Computed values

When a neutral C vacancy defect (VC) in Sc4C3N (space group No. 221) (calculated in a cell of 32 atoms) is calculated with PBE, the DOS near EF (about ±0.4 eV) is 0.533 states/eV per atom.
When palladium selenide (PdSe) (space group No. 131) is calculated with LDA (remark: doubtful), the DOS near EF (about ±0.4 eV) is 0.324 states/eV per atom.
We ran PBEsol on famatinite Cu3SbS4 (space group I-42m) and found that its DOS near EF (about ±0.4 eV) is 0.313 states/eV per atom.
When Co substituting for Pd in IrPdGe (space group P4/nmm) (1 in 8) is calculated with PBEsol, the DOS near EF (about ±0.4 eV) is 0.689 states/eV per atom, the spin polarization around the Fermi energy is -16.12 %, the M_tot per cell is 2.695 Bohr magnetons and the largest single-site spin moment (m_max) is 1.933 Bohr magnetons.
When hafnium zirconium niobium nitride (Hf2Zr2NbN5) (space group No. 160) is calculated with PBE, the DOS near EF (about ±0.4 eV) is 0.341 states/eV per atom.
We ran PBE on Mo substituting for Zr (site 2 of 2) in Zr2VCoH6 (space group Amm2) (1 in 6) and found that its DOS near EF (about ±0.4 eV) is 0.435 states/eV per atom, its spin polarization around the Fermi energy is -7.13 %, its M_tot per cell is 1.676 Bohr magnetons and its largest single-site spin moment (m_max) is 0.690 Bohr magnetons.
We ran PBE on V substituting for Ta (6-fold site) in Ta2NbN3 (space group P-62c) (8.33% V) and found that its DOS near EF (about ±0.4 eV) is 0.143 states/eV per atom.
We ran LDA on intermetallic MnPd4Zn (space group No. 11) (remark: not the ground state) and found that its DOS near EF (about ±0.4 eV) is 0.442 states/eV per atom, its spin polarization around the Fermi energy is 5.30 % and its largest single-site spin moment (m_max) is 3.994 Bohr magnetons.
We ran LDA on Au replacing Cu (AuCu) (next to 8 Al and 3 Co) in intermetallic CoNiCu2Al6 (space group No. 156) (substituted fraction x = 1/6) and found that its DOS near EF (about ±0.4 eV) is 0.236 states/eV per atom.
We ran PBEsol on a neutral Mg vacancy defect (VMg) (next to 2 Ag and 10 Mg) in magnesium silver antimonide (Mg14AgSb) (space group No. 187) (calculated in a cell of 32 atoms) and found that its DOS near EF (about ±0.4 eV) is 0.407 states/eV per atom.
We ran LDA on In replacing Ge (InGe) (next to 6 Se) in GeSSe (space group No. 164) (4.17% In doping) and found that its DOS near EF (about ±0.4 eV) is 0.232 states/eV per atom.
When Ti3Nb2CN4 (space group No. 8) is calculated with r2SCAN+SOC, the DOS near EF (about ±0.4 eV) is 0.381 states/eV per atom.